First-principles data

r2SCAN gives AlInO3 in R3m (remark: doubtful: it includes the strain energy of another functional's geometry) a formation energy per atom of -2.57 eV atom⁻¹.
PBE predicts that CuCo in P3m1 (-0.75% isotropic strain within the (0001) plane) has a near-Fermi-level density of states (DOS, window half-width ≈ 0.2 eV) of 0.693 states/eV per atom, a spin polarization near E_F of -52.03 %, a maximum spin magnetic moment on a single atom of 1.636 μB, a strain-induced change in total energy of 1.680 meV/atom and a ⟨σ_∥⟩ (tension positive) of -2.967 GPa.